First-principles data

formula	space group	case	theory	remark	result
2H-MoSe2	P63/mmc	interstitial Ru	DD-RSH-CAM	a lower state may be missing; this method missed its lab check	highest stable charge 2 e
ferroelectric orthorhombic ZrO$_2$	-	Au interstitial	r²SCAN with HSE06 band edges	a lower state may be missing; the carriers may be the host's own; a charge may not be stable; a further charge may be stable	highest stable charge 4 e
orthorhombic GeSe	-	P incorporated on the Se sublattice	DFT-HSE06	not checked against measurements	highest stable charge 0.00 e; lowest stable charge -1 e
hexagonal La2O3	P-3m1	Si on La's site	r²SCAN with HSE06 band edges	a charge may not be stable; a further charge may be stable; this method missed its lab check	highest stable charge 1 e; lowest stable charge -1 e
rutile GeO$_2$	-	Ru interstitial	DD-RSH-CAM	a further charge may be stable; a lower state may be missing; this method missed its lab check	highest stable charge 4 e; lowest stable charge 0.00 e
sinoite (Si$_2$ON$_2$)	-	Zn interstitial	DD-RSH-CAM	a lower state may be missing; a further charge may be stable; this method missed its lab check	highest stable charge 2 e
ZrHfO$_4$	Cmmm, No. 65	W incorporated on the Hf sublattice	r²SCAN with HSE06 band edges	a further charge may be stable	highest stable charge 2 e; lowest stable charge -1 e
B-Ta$_2$O$_5$	C2/c, No. 15	Mo interstitial	DD-RSH-CAM	a lower state may be missing; a further charge may be stable; this method missed its lab check	highest stable charge 6 e; lowest stable charge 0.00 e
alpha-Si$_3$N$_4$	-	Pd incorporated on the Si sublattice, Wyckoff position 6c, coordinated by 4 N at an average distance of 1.74 Å	DD-RSH-CAM	a charge may not be stable; the carriers may be the host's own	highest stable charge 2 e
cuprite Cu$_2$O	-	P incorporated on the Cu sublattice	r²SCAN with HSE06 band edges	-	highest stable charge 2 e
zinc blende CdS	-	B interstitial	DFT-HSE06	a lower state may be missing; this method missed its lab check	highest stable charge 3 e; lowest stable charge 0.00 e
2H-MoS$_2$	-	Sb incorporated on the Mo sublattice	r²SCAN+rVV10 with HSE06 band edges	this method missed its lab check	highest stable charge 0.00 e; lowest stable charge -1 e
Sn on B's site in free-standing monolayer h-BN	-	-	dielectric-dependent range-separated hybrid r²SCAN	-	highest stable charge 1 e; lowest stable charge -1 e
4H-SiC	-	Mn incorporated on the C sublattice, Wyckoff 2a site, 4-fold coordinated by Si, mean neighbour distance 1.89 Å	DD-RSH-CAM	a further charge may be stable; this method missed its lab check	highest stable charge 3 e
ZnO	-	Bi incorporated on the Zn sublattice	DD-RSH-CAM	a further charge may be stable	highest stable charge 1 e; lowest stable charge 0.00 e
2H-WS2	P63/mmc	interstitial Na	DFT-HSE06	a lower state may be missing; this method missed its lab check	highest stable charge 1 e; lowest stable charge 0.00 e
zinc blende AlP	-	S incorporated on the P sublattice	DD-RSH-CAM	a further charge may be stable; this method missed its lab check	highest stable charge 1 e; lowest stable charge 0.00 e
monoclinic HfO2	P21/c	interstitial K	DFT-HSE06	the carriers may be the host's own; a lower state may be missing; a further charge may be stable; this method missed its lab check	highest stable charge 1 e; lowest stable charge 0.00 e
GeSi$_3$	P$\bar{4}$m2, No. 115	K incorporated on the Si sublattice, ordered alloy, Wyckoff 2g, site coordination 2 Si + 2 Ge, d$_{avg}$ = 2.38 Å	DD-RSH-CAM	a charge may not be stable; a further charge may be stable; this method missed its lab check	highest stable charge 1 e; lowest stable charge -2 e
HfSiO$_4$	I4$_1$/amd, No. 141	Ge incorporated on the Hf sublattice	r²SCAN with HSE06 band edges	a further charge may be stable	highest stable charge 1 e; lowest stable charge -2 e
ZnSe	-	C interstitial	DD-RSH-CAM	a lower state may be missing; this method missed its lab check	highest stable charge 3 e; lowest stable charge -2 e
alpha-Ga$_2$O$_3$	-	Zn interstitial	DFT-HSE06	a further charge may be stable; a lower state may be missing; this method missed its lab check	highest stable charge 2 e; lowest stable charge 0.00 e
AlAs	-	Li interstitial	r²SCAN with HSE06 band edges	a lower state may be missing	highest stable charge 1 e; lowest stable charge 0.00 e
GaInZnO$_4$	R3m, No. 160	Sr incorporated on the Ga sublattice	r²SCAN with HSE06 band edges	a further charge may be stable; this method missed its lab check	highest stable charge 0.00 e; lowest stable charge -1 e
ferroelectric LiNbO3	R3c	N on O's site	DD-RSH-CAM	a further charge may be stable; this method missed its lab check	highest stable charge 5 e; lowest stable charge -1 e
rutile MgF$_2$	-	O incorporated on the F sublattice	DFT-HSE06	the carriers may be the host's own; a charge may not be stable; not checked against measurements	highest stable charge 1 e
AlSb	-	P incorporated on the Al sublattice	DD-RSH-CAM	-	highest stable charge 2 e
α-quartz SiO$_2$	P3$_2$21, No. 154	Al interstitial	DD-RSH-CAM	a lower state may be missing; a further charge may be stable; this method missed its lab check	highest stable charge 3 e
corundum (Al$_2$O$_3$)	-	Si incorporated on the O sublattice	DD-RSH-CAM	-	highest stable charge 6 e; lowest stable charge -2 e
AlIn$_3$As$_4$	P$\bar{4}$3m, No. 215	Sb incorporated on the In sublattice, ordered alloy	DD-RSH-CAM	-	highest stable charge 2 e; lowest stable charge 0.00 e
ZnTe	F-43m	As on Zn's site	r²SCAN+rVV10 with HSE06 band edges	a further charge may be stable	highest stable charge 1 e
cassiterite (SnO$_2$)	-	W incorporated on the Sn sublattice	DFT-HSE06	a further charge may be stable	highest stable charge 2 e; lowest stable charge 0.00 e